Simulation summary

1. delafossite PdRhO2: DFT-r2SCAN density 8.33 g/cm³, energy above competing phases -19 meV/atom, cohesive energy 4.54 eV/atom, states at Fermi level 0.15 per eV per atom